Simulation summary

| crystal | space group | case | functional | remark | CBM depth below vacuum [eV] | measured |
|---|---|---|---|---|---|---|
| (100) orthorhombic ScAlPAs surface | Pmn2₁, #31 | 6.1-Å-thick slab | PBEsol | - | 3.92 | - |
| monoclinic ordered Hf₀.₇₅Zr₀.₂₅S₂ | P2/m, #10 | sheet, 2-layer-thick film | HSE06@PBE | - | 4.88 | - |
| (100) orthorhombic RuSeTe surface | Pmn2₁, #31 | 9.8-Å-thick slab | r2SCAN | - | 4.84 | - |
| (100) rutile titanium dioxide surface | - | 6.9-Å-thick slab | HSEsol | - | 5.24 | TiO2 (rutile, P42/mnm): electron affinity 4 eV (single crystal, derived from Au barrier height, assuming effective mass 9 m0, Au Schottky barrier) |
| (001) pyrite-type magnesium fluoride surface | - | 4.9-Å-thick slab | HSE06@PBE | - | 2.05 | - |
| (112̄0) rhombohedral ordered HgS₀.₅Te₀.₅ surface | R3m, #160 | 6.5-Å-thick slab | PBE+D3 | - | 4.27 | - |
| (0001) alpha-quartz germanium dioxide surface | - | 5.7-Å-thick slab | PBE | - | 5.98 | - |
| (110) alpha-cristobalite gallium phosphate surface | - | 4.8-Å-thick slab | LDA | - | 4.25 | - |
| (100) tetragonal ordered Hf₀.₅Ti₀.₅O₂ surface | P4̄2₁m, #113 | 7.1-Å-thick slab | AM05 | - | 4.79 | - |
| (001) tetragonal LiBeAs surface | P4/nmm, #129 | 12.1-Å-thick slab | vdW-DF-C09 | - | 1.86 | - |
| (112̄0) hexagonal lithium zinc antimonide surface | P6₃mc, #186 | 8.7-Å-thick slab | LDA | - | 3.58 | - |
| AgBiAsI | P3m1 | (11-20) surface, 8.5 Å film | PBE0@PBE | - | 4.15 | - |
| (100) orthorhombic ordered Sc₀.₅Ga₀.₅N surface | Pmn2₁, #31 | 5.0-Å-thick slab | PBEsol | - | 2.68 | - |
| (001) orthorhombic SrCaSi surface | Pnma, #62 | 9.1-Å-thick slab | PBE | - | 2.23 | - |
| rhombohedral ordered GaTe₀.₅Se₀.₅ | R3m, #160 | sheet, 1 layer thick | PBE+rVV10L | doubtful | 3.88 | - |
| In4Se3S | Pm | sheet, 1 layer | HSE06@PBE | doubtful | 4.08 | - |
| orthorhombic WSeTe | Pnma, #62 | sheet, 2-layer-thick film | PBE+D3(BJ) | - | 3.67 | - |
| diamond cubic Si | Fd-3m | (111) surface, 6.3 Å film, hydrogen-capped | PBEsol | - | 3.38 | - |
| (112̄0) trigonal ordered CdSe₀.₅Te₀.₅ surface | P3m1, #156 | 11.1-Å-thick slab | HSE06@PBE | - | 3.91 | - |
| rhombohedral tungsten disulfide | - | sheet, 1 layer thick | r²SCAN+rVV10 | - | 3.83 | - |
| (112̄0) rhombohedral ordered Ga₀.₆Al₀.₄P surface | R3m, #160 | 7.8-Å-thick slab | revPBE | - | 3.93 | - |
| hexagonal boron nitride | P6̄m2, #187 | sheet, 2-layer-thick film | PBE0@PBE | doubtful | 0.66 | BN (cubic, F-43m): electron affinity -0.3 eV |
| alpha-tin monoxide | - | sheet, 2-layer-thick film | rev-vdW-DF2 | - | 3.55 | SnO (P4/nmm): electron affinity 3.8 eV (printed film about 4 nm thick, UPS) |
| (010) monoclinic AgBiO₂ surface | C2/m, #12 | 3.5-Å-thick slab | LDA | - | 3.29 | - |
| (112̄0) rhombohedral In₅NP₂As₂ surface | R3m, #160 | 8.3-Å-thick slab | PBE | - | 4.42 | - |
| (110) tetragonal thorium silicate surface | I4₁/amd, #141 | 5.0-Å-thick slab | r²SCAN+SOC | - | 2.71 | - |
| (010) monoclinic GaAl₂As₂P surface | Cm, #8 | 4.0-Å-thick slab | PBE | - | 3.68 | - |
| (110) zinc-blende cadmium selenide surface | F4̄3m, #216 | 6.6-Å-thick slab | HSE06@PBE | - | 4.03 | CdSe (hexagonal, P63mc): electron affinity 4.95 eV |
| ordered W₀.₅Mo₀.₅Se₁.₅Te₀.₂₅S₀.₂₅ | - | sheet | r2SCAN | doubtful | 3.91 | - |
| (010) orthorhombic Ga₂AlAsSb₂ surface | Imm2, #44 | 8.6-Å-thick slab | HSE06@PBE | - | 3.68 | - |
| In₂GaS₃ | - | sheet | HSE06@PBE | - | 4.18 | - |
| alpha-bismuth telluride | - | sheet, 1 layer thick | r2SCAN | - | 4.31 | Bi2Te3 (R-3m): electron affinity 5.2 eV |